Computed values

crystal  space group  case  theory  result
Rh3NiGa2  P-3m1  -3% strain along [1-100], no Poisson relaxation  BEEF-vdW  average DOS within approximately ±0.2 eV of the Fermi level 0.800 states/eV per atom; spin polarization around the Fermi energy -43.85 %; largest local spin magnetic moment μ_spin 0.672 μB
CrFe2Ru  I4/mmm  -  LDA  average DOS within approximately ±0.2 eV of the Fermi level 1.294 states/eV per atom; average electron speed at the Fermi level 3.163 10⁵ m/s; spin polarization around the Fermi energy -15.74 %; largest local spin magnetic moment μ_spin 0.367 μB
InCrFBrCl  Pmm2  collinear AFM, moments changing sign from one (001) plane to the next  SOGGA  average DOS within approximately ±0.2 eV of the Fermi level 0.313 states/eV per atom; largest local spin magnetic moment μ_spin 3.626 μB
PdGe  F-43m  -  r2SCAN  average DOS within approximately ±0.2 eV of the Fermi level 0.450 states/eV per atom; average electron speed at the Fermi level 9.511 10⁵ m/s; ΔE (vs. Pnma phase) 467.4 meV atom⁻¹